Q: What does mBEEF give for the (010) surface of DyNbO4 (C2/c) (5.5 Å film)?
A: The ionization energy is 7.07 eV.

Q: What does r²SCAN give for a (010) slab of SnPb₃S₄ (C2/m) (4.1 Å film)?
A: The ionization energy is 4.92 eV.

Q: What does HISS give for a (100) slab of SnMg₂SiAs₄ (I4̄) (9.0 Å film)?
A: The ionization energy is 5.33 eV.

Q: What does r2SCAN+rVV10 give for a (110) slab of NiFr₂Cl₆ (Fm3̄m) (3.6 Å film)?
A: The ionization energy is 6.78 eV.

Task: estimate the r2SCAN+rVV10 result for a (010) slab of Ta₂SrO₆ (C2/m) (7.7 Å film).
Answer: ionization energy 6.66 eV

Task: estimate the r²SCAN result for a (010) slab of Zn₃HgSSe₃ (Cm) (8.0 Å film).
Answer: ionization energy 5.94 eV

Task: estimate the HSE06 result for a (101̄0) slab of IrNaRb₂Br₆ (P3̄m1) (12.7 Å film).
Answer: ionization energy 5.85 eV

Q: What does HSE12 give for a (101̄0) slab of ZnCd₂S₃ (P6₃mc) (10.4 Å film)?
A: The ionization energy is 6.67 eV.

Q: What does WC give for a (001) slab of ordered In₀.₅Ga₀.₅S (C2/c) (11.9 Å film)?
A: The ionization energy is 4.75 eV.

Q: What does PBEsol give for a (112̄0) slab of Al₂InB₂As₅ (R3m) (5.7 Å film)?
A: The ionization energy is 4.49 eV.

Q: What does HISS+SOC give for the (010) surface of InGa4AlSb6 (Cm) (19.6 Å film)?
A: The ionization energy is 4.90 eV.

Task: estimate the PBEsol result for a (100) slab of ordered ZnS₀.₂Te₀.₈ (Imm2) (8.4 Å film).
Answer: ionization energy 5.35 eV

Task: estimate the PBEsol result for a (101) slab of Zr₂La₂O₅Te₂ (I4/mmm) (4.1 Å film).
Answer: ionization energy 4.20 eV

Q: What does PBEsol give for a (100) slab of ordered CdS₀.₄Te₀.₆ (Imm2) (6.6 Å film)?
A: The ionization energy is 5.50 eV.

Task: estimate the SOGGA result for a (010) slab of InMgBr₃ (Pnma) (5.9 Å film).
Answer: ionization energy 6.17 eV

Task: estimate the LDA result for a (010) slab of ordered In₀.₅Al₀.₅S (Ima2) (18.0 Å film).
Answer: ionization energy 5.17 eV

Q: What does HSE06 give for the (100) surface of BaSn2O3 (Imma) (9.2 Å film)?
A: The ionization energy is 4.62 eV.

Task: estimate the EV93 result for a freestanding sheet of o-SiP₂ (Pnma) (3 layers).
Answer: ionization energy 5.37 eV

Q: What does r²SCAN give for a (100) slab of AlHg₂AgSe₄ (I4̄2m) (12.0 Å film)?
A: The ionization energy is 6.20 eV.

Task: estimate the r²SCAN result for a (112̄0) slab of ordered Hg₀.₅Mg₀.₅Te (R3m) (9.2 Å film).
Answer: ionization energy 5.61 eV

Q: What does r²SCAN give for a (100) slab of TeSe₅ (C2) (5.3 Å film)?
A: The ionization energy is 5.97 eV.

Q: What does r²SCAN give for a (110) slab of NbNiO₄ (I4₁md) (9.3 Å film)?
A: The ionization energy is 7.50 eV.

Task: estimate the HISS result for a (100) slab of ordered PbSe₀.₈Te₀.₂ (I4/mmm) (8.7 Å film).
Answer: ionization energy 5.08 eV

Q: What does r²SCAN give for a freestanding sheet of Pt₃Ti₂S₅Se₅ (Cm) (2 layers) (remark: doubtful)?
A: The ionization energy is 6.01 eV.